DFT results

formula, space group, case, method, remark, work function Φ [eV], measured
WNb2 (001) surface, Fmmm, 20.6 Å thick film, optB86b-vdW, -, 4.66, -
Zr2CAl MAX phase, P63/mmc, "(10-10) surface, 14.2 Å film", PBE, -, 3.71, -
In2Na (10-11) surface, P6/mmm, 13.8 Å thick film, PBE+D3, -, 3.38, -
PdCoGeSi (110) surface, P4mm, 9.3 Å thick film, LDA, -, 5.04, -
bcc In (001) surface, -, 11.2 Å thick film, r2SCAN, -, 3.92, In (I4/mmm): work function = 4 eV
AlZr2N MAX phase (10-10) surface, -, 11.3 Å thick film, r2SCAN, -, 3.90, -
orthorhombic NiGe (010) surface, -, 5.2 Å thick film, PBE, -, 4.44, -
AgCu2Sn, Cmcm, "(001) surface, 8.8 Å film", r2SCAN, -, 4.53, -
Ge2PBr, -, "Se incorporated on the Br sublattice in a sheet, site fraction 1/8", PBEsol, doubtful, 5.52, -
RuOCl2, -, "nanosheet, biaxially strained in-plane by -1%", RPBE, -, 5.61, -
CuZrSiP (100) surface, P4/nmm, 3.6 Å thick film, LDA, -, 4.74, -
WGeSi (100) surface, I4mm, 4.9 Å thick film, PBEsol, -, 4.86, -
SnPbSe3, R3m, "nanosheet, 3L", rev-vdW-DF2, doubtful, 5.92, -
PdPtSi2 (010) surface, Pmc21, 11.9 Å thick film, PBE, -, 4.84, -
L10 AgAu (101) surface, P4/mmm, 9.6 Å thick film, PBE, -, 4.85, -
MoIr, P-6m2, "(11-20) surface, 4.1 Å film", LDA, -, 5.10, -